DFT results

Q: What does HSE03+SOC give for a (010) slab of ordered Cd₀.₈Zn₀.₂S₀.₈Se₀.₂ (space group Imm2) (6.1 Å thick)?
A: The EA is 3.81 eV.